Computed values

At the DFT (LDA) level, cubic Mn3Ga in Fm-3m (at 3 GPa) shows a net magnetic moment of 0.03 μB/atom. Experiment gives Mn3Ga (cubic D0_3, Fm-3m) a saturation moment per atom of 0.133 μB (film, 300 K, on V-buffered MgO, possible atomic disorder).